Computed values

atomic titanium adsorbed on suspended monolayer 2H-MoS2 subjected to 4% equibiaxial tension
functional: rev-vdW-DF2
thermodynamically stable charge state with the Fermi level at mid-gap: 0.00 e

adatom of H on free-standing monolayer WS2 (2H) under 2% biaxial tension
functional: rev-vdW-DF2
thermodynamically stable charge state with the Fermi level at mid-gap: 1 e

a vacancy of Mo beside an adatom of H in free-standing monolayer 2H-MoTe2
functional: dielectric-dependent range-separated hybrid r2SCAN
thermodynamically stable charge state with the Fermi level at mid-gap: 0.00 e
most positive stable charge state: 1 e
lowest stable charge state: -1 e

a vacancy of Pd in free-standing monolayer PdS2 (pentagonal)
functional: dielectric-dependent range-separated hybrid r2SCAN
remark: a charge is only barely stable
thermodynamically stable charge state with the Fermi level at mid-gap: 0.00 e
most positive stable charge state: 1 e
lowest stable charge state: -2 e

an adatom of Se on free-standing monolayer GaSe
functional: HSE
thermodynamically stable charge state with the Fermi level at mid-gap: 0.00 e
most positive stable charge state: 1 e
lowest stable charge state: -1 e

C on B's site beside P on N's site in free-standing monolayer h-BN
functional: dielectric-dependent range-separated hybrid r2SCAN
thermodynamically stable charge state with the Fermi level at mid-gap: 0.00 e
most positive stable charge state: 1 e
lowest stable charge state: -1 e

Ru_Mo in free-standing monolayer 2H-MoSe2
functional: dielectric-dependent range-separated hybrid r2SCAN
thermodynamically stable charge state with the Fermi level at mid-gap: 0.00 e
most positive stable charge state: 2 e
lowest stable charge state: -1 e

interstitial W atom inside a free-standing 2H-WSe2 monolayer at −2% biaxial strain
functional: dielectric-dependent range-separated hybrid r2SCAN
remark: a charge is only barely stable
thermodynamically stable charge state with the Fermi level at mid-gap: 0.00 e
most positive stable charge state: 2 e
lowest stable charge state: -1 e

intralayer Pt interstitial in free-standing monolayer 1T-PtSe2
functional: rev-vdW-DF2
thermodynamically stable charge state with the Fermi level at mid-gap: 0.00 e

lone F adatom on free-standing phosphorene-like (puckered) monolayer SnS
functional: dielectric-dependent range-separated hybrid r2SCAN
thermodynamically stable charge state with the Fermi level at mid-gap: -1 e
most positive stable charge state: 1 e
lowest stable charge state: -1 e

C adatom on free-standing phosphorene
functional: dielectric-dependent range-separated hybrid r2SCAN
thermodynamically stable charge state with the Fermi level at mid-gap: 0.00 e
most positive stable charge state: 1 e
lowest stable charge state: -1 e

C on Se's site in free-standing monolayer WSSe (Janus 2H)
functional: dielectric-dependent range-separated hybrid r2SCAN
thermodynamically stable charge state with the Fermi level at mid-gap: 0.00 e
most positive stable charge state: 0.00 e
lowest stable charge state: -1 e

substitutional As on the S site in freestanding 1T-HfS2 monolayer
functional: dielectric-dependent range-separated hybrid r2SCAN
remark: a further charge may be stable
thermodynamically stable charge state with the Fermi level at mid-gap: -1 e
most positive stable charge state: 2 e
lowest stable charge state: -1 e

a vacancy of O in free-standing monolayer BiOCl
functional: HSE
thermodynamically stable charge state with the Fermi level at mid-gap: 2 e
most positive stable charge state: 2 e
lowest stable charge state: -2 e

substitutional P on the Sn site in freestanding 1T-SnS2 monolayer
functional: HSE
thermodynamically stable charge state with the Fermi level at mid-gap: 1 e
most positive stable charge state: 1 e
lowest stable charge state: -1 e

S adatom defect on a suspended 1T-ZrS2 monolayer
functional: dielectric-dependent range-separated hybrid r2SCAN
thermodynamically stable charge state with the Fermi level at mid-gap: 0.00 e
most positive stable charge state: 2 e
lowest stable charge state: -2 e